{"compound": "manganese indium bromide (MnInBr3)", "space_group": "Pnma", "method": "r2SCAN+U+rVV10", "ΔEf [eV atom⁻¹]": -1.05}
{"compound": "Mg-Ti-Rh-Zn compound MgTiRhZn", "space_group": "P4mm", "method": "DFT (r2SCAN)", "modulus of rigidity [GPa]": 58.9, "Young's modulus of elasticity [GPa]": 147, "transverse contraction ratio": 0.25, "theoretical density [g/cm3]": 6.35, "bulk modulus [GPa]": 97.6, "AU": 0.60}
{"compound": "cadmium tin bromide (CdSn5Br12)", "space_group": "C2/m", "method": "r2SCAN+rVV10", "Vzz at the Cd nucleus [×10²¹ V/m²]": 0.94, "(Vxx − Vyy)/Vzz at the Cd site": 0.15}
{"compound": "Ca-Mg-In compound CaMgIn5", "space_group": "P4/mmm", "method": "DFT (r2SCAN)", "small-sphere absorption in water over the 400–700 nm range [μm²/μm³]": 13, "small-sphere absorption in water over the 700–1350 nm range [μm²/μm³]": 2.0}